| Compound | Case | Method | Remark | Relative energy (polar phase set to zero) [meV per 5-atom cell] |
|---|---|---|---|---|
| single layer of In2S3 adopting an α-In2Se3-type lattice | at -1% biaxial strain, in a form with sixfold metals and the middle anion centred (AbCaB), on the polar form's lattice | DFT (LDA) | not checked against measurements | -50.01 |